Simulation summary

At the DFT (r2SCAN) level, Ti2PdN [P63/mmc] shows a minimum titanium–nitrogen bond distance d_min of 2.08 Å and a minimum titanium–palladium bond distance d_min of 2.75 Å.
According to DFT (r2SCAN), ordered NbW1.5Mo1.5 [Immm] has a calculated band-gap energy (incl. SOC) of 0.00 eV.
According to r2SCAN+rVV10 shifted to the HSE06 gap, Ba3AsN [Pnma] has an a-axis refractive index at 589 nm of 3.23, a refractive index along the b axis at 589 nm of 3.12 and a refractive index at 589 nm for light polarized along c of 3.13.
According to DFT (r2SCAN), Y3Ca [P-6m2] has a total magnetic moment per atom of 0.06 μB/atom.